{"compound": "NaAgCdSnS4", "space_group": "I-4", "method": "vdW-DF3-opt2", "mean atomic volume [Å³ per atom]": 25.4}
{"compound": "MgZnInSn", "space_group": "P3m1", "method": "DFT-PBEsol", "incompressibility [GPa]": 45}
{"compound": "BaIn2Se4", "space_group": "I422", "method": "BEEF-vdW", "elastic modulus C33 [GPa]": 65.73, "elastic modulus C44 [GPa]": 12.55, "frequency of the highest optical mode at Γ in the computed cell [1/cm]": 224.4, "polycrystalline Poisson's ratio ν (Hill average)": 0.253, "aggregate compressional wave velocity V_P [km/s]": 2.879, "shear sound speed (polycrystalline) [km/s]": 1.655}
{"compound": "AlB3P2As2", "space_group": "P3m1", "method": "DFT-PBEsol", "mean atomic volume [Å³ per atom]": 14.4}